First-principles data

Sr2(TeO3)Br2 in P1 by DD-r2SCANH with spin-orbit coupling -> smallest vertical gap relative to the band gap E_g, both from DD-r2SCANH 0.11 eV
Na2NiSe2 in Cmc21 by DD-r2SCANH with spin-orbit coupling -> smallest vertical gap relative to the band gap E_g, both from DD-r2SCANH 0.49 eV
Sr3Sc2O5I2 in I213 by DD-r2SCANH with spin-orbit coupling -> smallest vertical gap relative to the band gap E_g, both from DD-r2SCANH 0.21 eV
Ba2HfPoO6 in R-3 by DD-r2SCANH with spin-orbit coupling -> smallest vertical gap relative to the band gap E_g, both from DD-r2SCANH 0.04 eV
NaAlSe2 in I4/mcm by DD-r2SCANH with spin-orbit coupling -> smallest vertical gap relative to the band gap E_g, both from DD-r2SCANH 0.18 eV
RbTl3Cr2O8 in P21/m by DD-r2SCANH with spin-orbit coupling -> smallest vertical gap relative to the band gap E_g, both from DD-r2SCANH 0.24 eV
AgAuO2 in P21/c by DD-r2SCANH with spin-orbit coupling -> smallest vertical gap relative to the band gap E_g, both from DD-r2SCANH 0.33 eV
Na2LiAlF6 in P21/c by DD-r2SCANH -> smallest vertical gap relative to the band gap E_g, both from DD-r2SCANH 0.00 eV
thallium(I) orthovanadate in Imm2 by DD-r2SCANH with spin-orbit coupling -> smallest vertical gap relative to the band gap E_g, both from DD-r2SCANH 0.25 eV
LiNbO3-type zinc tin trioxide in R3c by DD-r2SCANH with spin-orbit coupling -> smallest vertical gap relative to the band gap E_g, both from DD-r2SCANH 0.00 eV
W2Mo3Se2S8 in P3m1 by DD-r2SCANH with spin-orbit coupling -> smallest vertical gap relative to the band gap E_g, both from DD-r2SCANH 0.00 eV
CaTeCl6 in R-3 by DD-r2SCANH with spin-orbit coupling -> smallest vertical gap relative to the band gap E_g, both from DD-r2SCANH 0.05 eV
Cd2PI in P-42c by DD-r2SCANH with spin-orbit coupling -> smallest vertical gap relative to the band gap E_g, both from DD-r2SCANH 0.00 eV
K2NaBP2 in C2/m by DD-r2SCANH -> smallest vertical gap relative to the band gap E_g, both from DD-r2SCANH 0.17 eV
thallous molybdate in C2 by DD-r2SCANH with spin-orbit coupling -> smallest vertical gap relative to the band gap E_g, both from DD-r2SCANH 0.20 eV
caesium triborate in P41212 by DD-r2SCANH with spin-orbit coupling -> smallest vertical gap relative to the band gap E_g, both from DD-r2SCANH 0.00 eV
Al2UO6 in P-31m by DD-r2SCANH with spin-orbit coupling -> smallest vertical gap relative to the band gap E_g, both from DD-r2SCANH 0.00 eV
GePBr7 in R3m by DD-r2SCANH with spin-orbit coupling -> smallest vertical gap relative to the band gap E_g, both from DD-r2SCANH 0.07 eV
Sr3O2(O2) in Cm by DD-r2SCANH with spin-orbit coupling -> smallest vertical gap relative to the band gap E_g, both from DD-r2SCANH 0.03 eV
LiTaS3 in R3c by DD-r2SCANH with spin-orbit coupling -> smallest vertical gap relative to the band gap E_g, both from DD-r2SCANH 0.18 eV
Cs4RbAu2Cl3 in P2/m by DD-r2SCANH with spin-orbit coupling -> smallest vertical gap relative to the band gap E_g, both from DD-r2SCANH 0.11 eV
delafossite copper aluminum dioxide in R-3m by DD-r2SCANH with spin-orbit coupling -> smallest vertical gap relative to the band gap E_g, both from DD-r2SCANH 0.49 eV
Na2ZnGeS4 in I-4 by DD-r2SCANH with spin-orbit coupling -> smallest vertical gap relative to the band gap E_g, both from DD-r2SCANH 0.00 eV
LiScP2O7 in P21 by DD-r2SCANH -> smallest vertical gap relative to the band gap E_g, both from DD-r2SCANH 0.13 eV
CsAu3S2 in P-3m1 by DD-r2SCANH with spin-orbit coupling -> smallest vertical gap relative to the band gap E_g, both from DD-r2SCANH 0.00 eV
CaAl2P2 in P63/mmc by DD-r2SCANH -> smallest vertical gap relative to the band gap E_g, both from DD-r2SCANH 1.61 eV
Au3NbSe4 in P-43m by DD-r2SCANH with spin-orbit coupling -> smallest vertical gap relative to the band gap E_g, both from DD-r2SCANH 0.25 eV
Ba2LaNbO6 in C2/m by DD-r2SCANH with spin-orbit coupling -> smallest vertical gap relative to the band gap E_g, both from DD-r2SCANH 0.11 eV
tetragonal LiYO2 in I41/amd by DD-r2SCANH with spin-orbit coupling -> smallest vertical gap relative to the band gap E_g, both from DD-r2SCANH 0.01 eV
La2Pd2O5 in P42/m by DD-r2SCANH with spin-orbit coupling -> smallest vertical gap relative to the band gap E_g, both from DD-r2SCANH 0.09 eV
β-tantalum oxide nitride in P21/c by DD-r2SCANH with spin-orbit coupling -> smallest vertical gap relative to the band gap E_g, both from DD-r2SCANH 0.22 eV
Sr3BeO4 in R-3c by DD-r2SCANH with spin-orbit coupling -> smallest vertical gap relative to the band gap E_g, both from DD-r2SCANH 0.00 eV